Calculations on SrCa3Rh (space group Pm-3m) with PBEsol yield a softest optical mode frequency at q = 0 (negative if unstable) of 46.71 cm⁻¹, a λep of 0.174 and a mean free path of electrons at 300 K of 11.88 nm.
Calculations on orthorhombic FeTe2 (under an applied pressure of 1.5 GPa) with HSE06 yield a computed minimum direct band gap of 1.431 eV.